compound, system, theory, remark, result
gaseous MoI3⁻, anion of: molybdenum triiodide, ωB97M-V//ωB97X-D3(BJ), -, ground-state multiplicity 5
gaseous YCl, -, ωB97M-V//PBE0-D3(BJ), -, spin multiplicity of the ground state 1
gaseous GeI3, -, ωB97M-V//PBE0-D3(BJ), -, spin multiplicity of the ground state 2
gaseous Ru(EtCp)Et⁻, anion of: ethyl(ethylcyclopentadienyl)ruthenium, ωB97M-V//ωB97X-D3(BJ), -, ground-state multiplicity 2
gaseous PtO3, name: platinum trioxide, ωB97M-V//ωB97X-D3(BJ), -, ground-state multiplicity 3
gaseous ScCp⁻, anion of: (cyclopentadienyl)scandium, ωB97M-V//ωB97X-D3(BJ), -, ground-state multiplicity 2
gaseous Al(CF3)Cl⁻, anion of: chloro(trifluoromethyl)aluminium, ωB97M-V//ωB97X-D3(BJ), -, ground-state multiplicity 1
gaseous FeH2⁺, "rearranged, cation of: iron dihydride", ωB97M-V//ωB97X-D3(BJ), -, ground-state multiplicity 4
gaseous Fe(OH)(Me-amd)⁻, "rearranged, anion of: (N,N'-dimethylacetamidinato)(hydroxo)iron", ωB97M-V//ωB97X-D3(BJ), -, ground-state multiplicity 4
gaseous Ta(OMe)2, name: dimethoxotantalum, ωB97M-V//ωB97X-D3(BJ), a ground state's spin is unsure, ground-state multiplicity 2
gaseous Cr(CO)3, name: tricarbonylchromium, ωB97M-V//ωB97X-D3(BJ), a ground state's spin is unsure, ground-state multiplicity 5
gaseous MoO2H⁺, "rearranged, cation of: hydridodioxomolybdenum", ωB97M-V//ωB97X-D3(BJ), -, ground-state multiplicity 3